We ran HSE06 on Y$_3$MgC (space group Pm-3m) and found that its E$_f$ is -0.31 eV atom⁻¹.
When AlTlF$_4$ (space group P4/mmm) is calculated with LDA, the E$_f$ is -3.20 eV atom⁻¹.
We ran r2SCAN on TlLuK$_2$I$_6$ (space group R3) and found that its E$_f$ is -1.59 eV atom⁻¹.
When ordered PbGe$_{0.25}$Sn$_{0.75}$ (space group P-43m) is calculated with rev-vdW-DF2, the E$_f$ is 0.19 eV atom⁻¹.
We ran MS-B86bl on Sr$_4$BaN$_2$S$_2$ (space group C2/m) and found that its E$_f$ is -1.12 eV atom⁻¹.
We ran PET-MAD-S 1.6 (machine-learned potential) on ordered BaPtZn$_{0.25}$Cd$_{0.75}$ (space group Imm2) and found that its E$_f$ is -0.69 eV atom⁻¹.
When Li$_2$Rb$_2$SiO$_4$ (space group C2/m) is calculated with SCAN (remark: doubtful: it includes the strain energy of another functional's geometry), the E$_f$ is -2.05 eV atom⁻¹.
When TiZnIn2 (space group P4/mmm) is calculated with AM05, the E$_f$ is -0.16 eV atom⁻¹.
When Ba3Mg3AsP2H3 (space group R3) is calculated with r2SCAN, the E$_f$ is -0.98 eV atom⁻¹.
We ran HSE06 on NiTa (space group P4/nmm) and found that its E$_f$ is -0.26 eV atom⁻¹.
When PbFe$_2$Ba$_3$O$_9$ (space group P-3m1) is calculated with LDA (remark: not the ground state; doubtful: it includes the strain energy of another functional's geometry), the E$_f$ is -2.20 eV atom⁻¹.
When Zn$_2$Co$_2$La$_4$BC (space group I4/mmm) is calculated with r2SCAN, the E$_f$ is -0.18 eV atom⁻¹.
We ran rev-vdW-DF2 on ordered Hf$_{0.2}$Zr$_{0.8}$ (space group I4/m) (remark: doubtful: it includes the strain energy of another functional's geometry) and found that its E$_f$ is 0.03 eV atom⁻¹.
We ran LDA on Pt$_5$Rh (space group Cmmm) (remark: doubtful: it includes the strain energy of another functional's geometry) and found that its E$_f$ is 0.01 eV atom⁻¹.
We ran r2SCAN on SnZn$_2$In (space group Fm-3m) and found that its E$_f$ is 0.23 eV atom⁻¹.
We ran MS-PBEl on CdHg2ZnS4 (space group P3m1) (remark: doubtful: it includes the strain energy of another functional's geometry) and found that its E$_f$ is -0.34 eV atom⁻¹.
We ran PBEsol on Al$_3$ZnY$_2$ (space group P6$_3$/mmc) and found that its E$_f$ is -0.49 eV atom⁻¹.
When Ga$_5$CuSc$_3$ (space group P-62m) is calculated with r2SCAN, the E$_f$ is -0.64 eV atom⁻¹.
We ran LDA on Co$_3$Ni$_2$Cu (space group P4/mmm) (remark: doubtful: it includes the strain energy of another functional's geometry) and found that its E$_f$ is 0.10 eV atom⁻¹.
When KCd2GaSe4 (space group I-4) is calculated with PBEsol, the E$_f$ is -0.62 eV atom⁻¹.
When Cd3HgS3Te (space group Cm) is calculated with LDA, the E$_f$ is -0.53 eV atom⁻¹.
We ran PET-OMAD-S (machine-learned potential) on Sn$_2$CaSe$_3$ (space group P-3m1) and found that its E$_f$ is -0.95 eV atom⁻¹.
We ran PET-OMat-S (machine-learned potential) on PbZnCuAgSe$_4$ (space group I-4) and found that its E$_f$ is -0.31 eV atom⁻¹.
When HfSi5Mo2Ru4 (space group I4/mmm) is calculated with HSE06, the E$_f$ is -0.60 eV atom⁻¹.